α-Al2O3 (R-3c), interstitial Ru, charge +1, spin 1/2, about Ci symmetry, nucleus: O with 4 Al at 1.89 to 2.13 Å and 1 Ru at 2.08 Å, 2.08 Å from the atom with the most spin, mean of 4 alike by r²SCAN on HSE06 geometries (remark: the sign means little, as η is near 1) → eQV_zz/h at the ¹⁷O nucleus 2.15 MHz
monoclinic HfO2 (P2_1/c, no. 14), Li_i–Mg_Hf pair, charge 0, spin 1/2, about C1 symmetry, nucleus: O with 3 Hf at 2.03 to 2.15 Å, 2.83 Å from the atom with the most spin by r²SCAN on HSE06 geometries (remark: this charge is never the stable one) → eQV_zz/h at the ¹⁷O nucleus -1.07 MHz, integrated spin magnetization in the atom's Voronoi volume 0.050 electrons